cubic In₂O₃, interstitial H complexed with Mo at the In position, In site, CN = 6 (O), d_avg = 2.19 Å, M = 1 μB (q = +3), 2 μB (q = +2)
functional: HISS
remark: the pair isn't bound at some charges; such values missed their lab check
vertical photoionization energy (electron release from charge +2): 2.46 eV

one-electron reduction of aqueous [Cu(C₂H₄NO₂)(H₂O)₃]⁺ to neutral [Cu(C₂H₄NO₂)(H₂O)] with release of 2 H₂O, ligand, in any protonation state: acetohydroxamate
functional: LC-ωPBE-D3(BJ)/SMD//B3LYP-D4 with no outer waters and a literature proton hydration energy
remark: the same calculation in ωB97M-V/SMD missed its lab check; the method's mean absolute error on like measurements is 0.44 V
standard reduction potential vs SHE: 0.22 V

adsorbate-free rutile-type TiO₂(110), ordered monolayer of the amine C18H39N (R-NH2 → RNH2*, R = octadecyl)
functional: BEEF-vdW on rev-vdW-DF2 geometries
remark: not checked against measurements; sensitive to the slab's thickness; a small difference, which magnifies errors; at one density or more, not every molecule is bonded to the surface
reaction energy per added molecule (on going from 3.49 to 5.23 per nm², negative if favourable): -1.7 eV

amorphous GaZnO_x (Ga/Zn = 1/1), O atom (bonded to 2 Ga and 1 Zn; 3.72 Å from the defect) at interstitial H (charge +1; as a hydroxyl; nearest metals Ga at 2.4 Å, Zn at 2.6 Å, Ga at 2.7 Å, Zn at 2.9 Å and Ga at 3.1 Å)
functional: r²SCAN
remark: such values missed their lab check; a learned potential made the glass
quadrupole coupling C_Q of ¹⁷O: 5.01 MHz
field-gradient asymmetry η: 0.50

h-BN, B-on-N antisite complexed with Al at the B position, at the measured lattice, charge -1, spin 1/2, about Cs symmetry, nucleus: B with 3 N at 1.53 to 1.59 Å and 1 B at 1.82 Å, 1.82 Å from the atom with the most spin
functional: r2SCAN on HSE06 geometries
remark: in a test radical the isotropic part was over 25% off the all-electron value
isotropic ¹¹B hyperfine coupling a: -14.9 MHz
axial ¹¹B hyperfine coupling b (A∥ = a + 2b): 2.11 MHz

aqueous [Mo(C2H5O7P2)(OH)(H2O)3]⁻, octahedral, quartet, ligand bound by 2 phosphoryl O, protonated at alcohol O and phosphoryl O; ligand, in any protonation state: 1-hydroxyethane-1,1-diphosphonate
functional: B3LYP-D4/C-PCM with no outer waters
shortest bond length from Mo to the ligand's phosphoryl O: 2.066 Å
longest bond length from Mo to the ligand's phosphoryl O: 2.088 Å
bond length from Mo to hydroxide: 2.066 Å
shortest bond length from Mo to water: 2.198 Å
longest bond length from Mo to water: 2.208 Å

clean (111) surface of rhodium, surface Rh atom (bonded to 9 Rh, and to C of the adsorbate; 0.1 Å above the adsorbate-free surface's top heavy atom; one of 2 alike) beside intact adsorbed Pt(MeCp)Me3, coverage = 1.01/nm2
functional: RPBE ΔSCF on r2SCAN+rVV10 geometries
remark: its lab check passed, but had no case like this; partly dissociated, with a bond stretched by over 18%
core-level Rh 3d5/2 binding energy (from the Fermi level, calibrated to one measured line): 306.90 eV
core-level Rh 3d5/2 binding-energy shift (relative to the substrate's own line): -0.32 eV

amorphous mixed oxide of indium, gallium and zinc in the atomic proportions 1:3:2, O atom (of a hydroxyl; neighbours Zn at 2.07 Å (which has 4 O), In at 2.12 Å (5 O); H at 0.974 Å; 0.97 Å from the defect) at interstitial H (charge +1; as a hydroxyl; nearest metals Zn at 2.4 Å, Zn at 2.5 Å, In at 2.6 Å, Ga at 2.6 Å and In at 2.7 Å)
functional: LAK with a full core hole on r2SCAN geometries
remark: such values missed their lab check; a learned potential made the glass
shift of the onset of the O K-edge absorption (relative to the same atom without the defect): 1.59 eV
shift of the centroid of the O K-edge absorption (relative to the same atom without the defect): 0.37 eV

anatase-type TiO₂ doped with 1 Ti-site In and 1 O-site Cl per 16 formula units, lowest-energy config. found, stress = 0, SG Pm, ideal anatase axes a ≤ b
functional: PBEsol on r2SCAN+rVV10 geometries
remark: this method missed its lab check
optical permittivity along a: 6.75
optical permittivity along b: 6.42
optical permittivity along c: 6.12

encounter complex for gas-phase conversion of Ga(C₂H₅)₂(CH₃) and Al(CH₃)₃ into Ga(C₂H₅)(CH₃)₂ and Al(C₂H₅)(CH₃)₂ by ligand exchange, S = 0
functional: ωB97X-D3(BJ)
Al-C distance (bond that the reaction forms): 3.69 Å
Al-C Mayer bond order (bond that the reaction forms): 0.00

amorphous mixed oxide of indium, gallium and zinc in the atomic proportions 3:1:1, O atom (neighbours In at 2.15 Å (which has 5 O), In at 2.17 Å (5 O), In at 2.27 Å (6 O), In at 2.38 Å (6 O); 2.65 Å from the defect) at an O vacancy (charge +2; the missing O was bonded to 4 In; nearest metals In at 2.2 Å, In at 2.4 Å, In at 2.5 Å, In at 2.8 Å and Zn at 3.3 Å)
functional: LAK on r2SCAN geometries
remark: such values missed their lab check; a learned potential made the glass; includes a lasting rearrangement of the glass; the sign means little, as η is near 1
quadrupole coupling C_Q of ¹⁷O: 2.57 MHz
field-gradient asymmetry η: 1

zircon-type HfO₄Si, vacant Hf site complexed with F at the O position, charge -1, C1 symmetry, local vibrational mode: the 3rd highest of 3 found about its light atoms, in a phonon gap
functional: r²SCAN
remark: its lab check passed, but had no case like this; may lie within the host's longitudinal optical band
harmonic wavenumber: 715 cm-1
harmonic wavenumber (¹⁸O in place of ¹⁶O at the defect's O): 707 cm-1